- bare Ru(0001) versus methylated amorphous SiO2 (SiOCH model) with 2.8 Si-CH3 per nm² and 1.4 OH per nm², initial uptake of tricarbonyl(trimethylenemethane)ruthenium after the inhibitor (dimethylamino)trimethylsilane (100 Pa; a full layer wherever it stays), 10 Pa precursor partial pressure: transition-state theory on rev-vdW-DF2//r²SCAN+rVV10 (no better than guessing on published processes) (remark: this method missed its lab check on sticking probabilities; first steps on ideal surfaces, not a film's selectivity; one patch of a glass that a learned potential made; the slab may have a lower form; this approach missed its lab check on selectivity; uptake on Ru(0001) is rough; uptake on SiOCH may be too low) log10 of the uptake rate on Ru(0001) over that on SiOCH (150 °C) 3.6, log10 of the uptake rate on Ru(0001) over that on SiOCH (250 °C) 2.7, log10 of the uptake rate on Ru(0001) over that on SiOCH (350 °C) 2.1